Calculated properties

[r2SCAN] RbTlPtF6 [P312]: mean atomic volume = 20.8 Å³ per atom
[r2SCAN with spin–orbit coupling] AgNi2S4 [Fd-3m]: silver orbital moment m_orb for S ∥ a = 0.004 Bohr magnetons, nickel orbital moment m_orb for S ∥ a = 0.024 Bohr magnetons
[r2SCAN] BaTa(BF4)F6 [P2/c]: shortest B–F bond length = 1.39 Å, shortest Ta–F bond length = 1.86 Å, shortest Ba–F bond length = 2.65 Å
[r2SCAN] Mo2CrB2 [Immm]: ΔHf = -0.38 eV/atom